formula; case; method; remark; ¹⁷O isotropic hyperfine coupling constant [MHz]; ¹⁷O hyperfine coupling Axx (smallest-magnitude principal value) [MHz]; intermediate-magnitude principal component of the oxygen-17 hyperfine interaction [MHz]; largest-magnitude principal value of the ¹⁷O hyperfine tensor [MHz]
low-density amorphous InGaZnO4 (5.24 g/cm³); "O atom (neighbours Ga at 1.84 Å (which has 3 O), Zn at 1.89 Å (4 O), Ga at 1.91 Å (4 O); 2.87 Å from the defect) at an O vacancy (charge +1; the missing O was bonded to 2 Ga and 1 Zn; nearest metals Ga at 1.6 Å, Ga at 1.8 Å, Zn at 2.0 Å, Zn at 3.1 Å and Ga at 3.7 Å)"; HSE06 on r²SCAN geometries; "not checked against measurements; a learned potential made the glass; this form is never the stable one in HSE06"; -53.9; -42.1; -42.7; -76.9